Formula; Symmetry; Case; Method; E_surf [J m-2]
MgCd2Te3; Cmc21; (110) surface, 13.5 Å film; r2SCAN meta-GGA; 0.28
Ba6Pt2Au; P-31m; (10-10) surface, 6.8 Å film; r2SCAN meta-GGA; 0.53